DFT results

Q: What does DFT (PBE) give for 4H-Ge (+2.4% biaxial strain parallel to (0001), zero out-of-plane strain)?
A: The calculated bandgap energy is 0.00 eV.

Q: What does PBE+D3(BJ) give for Cu2O4SnZn (P4mm) (at 1 GPa)?
A: The density of states within about 0.2 eV of the Fermi energy is 0.309 states/eV per atom.